ωB97M-V//ωB97X-D3(BJ) gives dissociative electron attachment to gas-phase CO yielding O⁻ and C (remark: not checked against measurements) a thermochemical threshold energy at 0 K of 9.66 eV.
r²SCAN-D4//ωB97X-D3(BJ) predicts that the gas-phase dissociative ionization e⁻ + SiF3(NMe2) → SiF2(NMe2) + F⁺ + 2 e⁻ (remark: not checked against measurements) has a thermochemical threshold energy at 0 K of 24.31 eV.
CCSD(T)//ωB97X-D3(BJ) gives the gas-phase dissociative electron attachment e⁻ + CH2FBr → CH2F⁻ + Br (remark: not checked against measurements) a thermochemical threshold energy at 0 K of 2.71 eV.
B2GP-PLYP-D3(BJ)//ωB97X-D3(BJ) predicts that the appearance of F⁺ from gaseous SbF2Br under electron impact (co-products: SbFBr + 2 e⁻) (remark: not checked against measurements) has a thermochemical threshold energy at 0 K of 22.08 eV.
B2GP-PLYP-D3(BJ)//ωB97X-D3(BJ) predicts that the gas-phase ion-pair formation e⁻ + WO2(OMe)2 → WO(OMe)2⁺ + O⁻ + e⁻ (remark: not checked against measurements) has a thermochemical threshold energy at 0 K of 12.83 eV.
CCSD(T)//ωB97X-D3(BJ) predicts that dissociative electron attachment to gas-phase IrO2H yielding O⁻ and Ir(O)H (remark: not checked against measurements; some of this molecule's thresholds have a large triples correction) has a thermochemical threshold energy at 0 K of 4.73 eV.
B2GP-PLYP-D3(BJ)//ωB97X-D3(BJ) predicts that the gas-phase dissociative ionization e⁻ + Ge(iPr)Cl3 → GeCl3⁺ + iPr + 2 e⁻ (remark: not checked against measurements) has a thermochemical threshold energy at 0 K of 11.65 eV.
B2GP-PLYP-D3(BJ)//ωB97X-D3(BJ) gives the gas-phase ion-pair formation e⁻ + BMeI2 → BI2⁺ + CH3⁻ + e⁻ (remark: not checked against measurements) a thermochemical threshold energy at 0 K of 11.06 eV.
r²SCAN-D4//ωB97X-D3(BJ) gives the gas-phase dissociative electron attachment e⁻ + ZnMe(SiMe3) → Zn(SiMe3)⁻ + CH3 (remark: not checked against measurements) a thermochemical threshold energy at 0 K of 2.03 eV.
PBE0-D3(BJ)//ωB97X-D3(BJ) predicts that the gas-phase dissociative electron attachment e⁻ + GeCl2(OiPr) → GeCl(OiPr) + Cl⁻ (remark: not checked against measurements) has a thermochemical threshold energy at 0 K of -1.56 eV.
ωB97M-V//ωB97X-D3(BJ) gives the gas-phase dissociative electron attachment e⁻ + GaMe3(C2H4) → GaMe2(C2H4)⁻ + CH3 (remark: not checked against measurements) a thermochemical threshold energy at 0 K of 1.70 eV.
PBE0-D3(BJ)//ωB97X-D3(BJ) predicts that the gas-phase dissociative ionization e⁻ + Ru(C4H6)(CO)3 → Ru(CO)3 + 1,3-C4H6⁺ + 2 e⁻ (ligand: butadiene) (remark: not checked against measurements) has a thermochemical threshold energy at 0 K of 11.44 eV.
ωB97M-V//ωB97X-D3(BJ) gives dissociative electron attachment to gas-phase PtOBr2 yielding Br⁻ and PtOBr (remark: not checked against measurements; a ground state's spin is unsure; spin-contaminated) a thermochemical threshold energy at 0 K of -1.61 eV.
ωB97M-V//ωB97X-D3(BJ) gives the ionizing electron–BH(NH2)2 collision in the gas phase that yields the BH(NH2) cation, a neutral NH2 fragment and 2 free electrons (remark: not checked against measurements) a thermochemical threshold energy at 0 K of 12.36 eV.
ωB97M-V//ωB97X-D3(BJ) predicts that the gas-phase dissociative ionization e⁻ + GeMe3(SiH3) → GeMe3⁺ + SiH3 + 2 e⁻ (remark: not checked against measurements) has a thermochemical threshold energy at 0 K of 9.39 eV.
ωB97M-V//ωB97X-D3(BJ) gives the gas-phase dissociative ionization e⁻ + AsHMe2 → AsMe2⁺ + H + 2 e⁻ (remark: not checked against measurements) a thermochemical threshold energy at 0 K of 10.80 eV.
r²SCAN-D4//ωB97X-D3(BJ) gives the appearance of Cl⁺ from gaseous ZrFCl3 under electron impact (co-products: ZrFCl2 + 2 e⁻) (remark: not checked against measurements) a thermochemical threshold energy at 0 K of 18.02 eV.
CCSD(T)//ωB97X-D3(BJ) gives the gas-phase ion-pair formation e⁻ + Mo(NtBu)H2 → Mo(NtBu)H⁺ + H⁻ + e⁻ (remark: not checked against measurements; some of this molecule's thresholds have a large triples correction) a thermochemical threshold energy at 0 K of 8.55 eV.
PBE0-D3(BJ)//ωB97X-D3(BJ) gives electron-impact ionization of [LiI]2(g) with fragmentation (ion: LiI⁺, neutral: LiI, outgoing electrons: 2) (remark: not checked against measurements) a thermochemical threshold energy at 0 K of 10.20 eV.
r²SCAN-D4//ωB97X-D3(BJ) predicts that the gas-phase dissociative electron attachment e⁻ + GeH3(SiMe3) → GeH3 + SiMe3⁻ (remark: not checked against measurements) has a thermochemical threshold energy at 0 K of 2.37 eV.
PBE0-D3(BJ)//ωB97X-D3(BJ) predicts that the gas-phase dissociative electron attachment e⁻ + AgCl(N2) → Ag(N2) + Cl⁻ (remark: not checked against measurements; a ligand is only loosely held, with no true bond) has a thermochemical threshold energy at 0 K of 0.11 eV.
CCSD(T)//ωB97X-D3(BJ) predicts that the gas-phase dissociative electron attachment e⁻ + 1,3-C4F6 → CF2CFCCF2⁻ + F (parent molecule: hexafluoro-1,3-butadiene) (remark: not checked against measurements) has a thermochemical threshold energy at 0 K of 2.25 eV.
CCSD(T)//ωB97X-D3(BJ) predicts that dissociative electron attachment to gas-phase IrHF3 yielding F⁻ and IrHF2 (remark: not checked against measurements) has a thermochemical threshold energy at 0 K of -0.61 eV.
r²SCAN-D4//ωB97X-D3(BJ) predicts that the gas-phase dissociative electron attachment e⁻ + SiEt4 → SiEt3⁻ + C2H5 (remark: not checked against measurements) has a thermochemical threshold energy at 0 K of 2.56 eV.
r²SCAN-D4//ωB97X-D3(BJ) predicts that the gas-phase dissociative electron attachment e⁻ + AgH → Ag + H⁻ (remark: not checked against measurements) has a thermochemical threshold energy at 0 K of 1.65 eV.
PBE0-D3(BJ)//ωB97X-D3(BJ) gives the gas-phase ion-pair process e⁻ + Ga(OH)2 → Ga(OH)⁺ + OH⁻ + e⁻ (remark: not checked against measurements) a thermochemical threshold energy at 0 K of 10.05 eV.
PBE0-D3(BJ)//ωB97X-D3(BJ) predicts that the gas-phase dissociative electron attachment e⁻ + SiH2(tBu) → SiH(tBu) + H⁻ (remark: not checked against measurements) has a thermochemical threshold energy at 0 K of 2.33 eV.
ωB97M-V//ωB97X-D3(BJ) gives the gas-phase ion-pair formation e⁻ + EtSH → CH2SH⁺ + CH3⁻ + e⁻ (parent molecule: ethanethiol) (remark: not checked against measurements) a thermochemical threshold energy at 0 K of 11.00 eV.
ωB97M-V//ωB97X-D3(BJ) gives the appearance of F⁺ from gaseous SFCl under electron impact (co-products: SCl + 2 e⁻) (remark: not checked against measurements) a thermochemical threshold energy at 0 K of 21.02 eV.
ωB97M-V//ωB97X-D3(BJ) predicts that the gas-phase dissociative electron attachment e⁻ + TaO(OMe)3 → TaO(OMe)2 + OCH3⁻ (remark: not checked against measurements) has a thermochemical threshold energy at 0 K of 3.46 eV.
CCSD(T)//ωB97X-D3(BJ) predicts that the gas-phase dissociative ionization e⁻ + InMeEt → InEt⁺ + CH3 + 2 e⁻ (remark: not checked against measurements) has a thermochemical threshold energy at 0 K of 8.09 eV.
CCSD(T)//ωB97X-D3(BJ) predicts that the gas-phase ion-pair formation e⁻ + SnMe(OH)3 → SnMe(OH)2⁺ + OH⁻ + e⁻ (remark: not checked against measurements) has a thermochemical threshold energy at 0 K of 9.46 eV.